First-principles data

compound	functional	remark	result
COOH adsorbed on the Ni(111) surface	r²SCAN+rVV10//rev-vdW-DF2	the same calculation in rev-vdW-DF2 missed its lab check	E_form (ref. H₂O(g), CH₄(g), H₂(g)) 1.51 eV
gas-phase OH⁺ formation via e⁻ + Ga(OH)₂ → Ga(OH) + OH⁺ + 2e⁻	B2GP-PLYP-D3(BJ)//ωB97X-D3(BJ)	not checked against measurements	thermochemical threshold E_th(0 K) 15.09 eV